Simulation summary

At the GGA-PBE level, ordered Ge₁.₅Sn₁.₅N₄ (Imm2, No. 44) shows a formation energy per atom of 0.22 eV per atom.

At the GGA-PBEsol level, Zr₅CN₄ (R-3m, No. 166) (remark: doubtful: it includes the strain energy of another functional's geometry) shows a formation energy per atom of -1.96 eV per atom.